Task: estimate the DFT-r2SCAN result for InGa$_{3}$Al$_{4}$N$_{8}$ (P3m1, trigonal).
Answer: lattice constant a 3.183 Å and lattice constant c 20.78 Å

Q: What does DFT-HSE06 give for LaAlB$_{2}$O$_{6}$ (R$\bar{3}$, rhombohedral)?
A: The lattice constant a is 4.792 Å and the lattice constant c is 15.88 Å.

Q: What does r2SCAN+D3(BJ) give for Hf4TiS10 (P-3m1)?
A: The lattice constant a is 3.594 Å and the lattice constant c is 29.16 Å.

Task: estimate the DFT-r2SCAN result for $\mathrm{Br_{O}}$ in rutile ruthenium oxide (site fraction 1/16).
Answer: lattice constant a 4.583 Å, lattice constant c 3.141 Å, mean distance from the doped site to its 3 nearest neighbours 2.295 Å and change in volume per atom 5.702 %